DFT results

At the r2SCAN meta-GGA level, CaRhIrSi2 (I-4m2) shows a (ρλ)_max (worst transport axis) of 19.6 ×10⁻¹⁶ Ω m².
According to r2SCAN meta-GGA, hexagonal Zn3Mg (P6_3/mmc) has a (ρλ)_max (worst transport axis) of 11.8 ×10⁻¹⁶ Ω m².
According to r2SCAN meta-GGA, hexagonal Pb3CuY5 (P6_3/mcm) has a (ρλ)_max (worst transport axis) of 56.5 ×10⁻¹⁶ Ω m².
According to r2SCAN meta-GGA, monoclinic PuU2Ca3N6 (C2/m) has a (ρλ)_max (worst transport axis) of 92.6 ×10⁻¹⁶ Ω m² and a degree of spin polarization of the current of 99 %.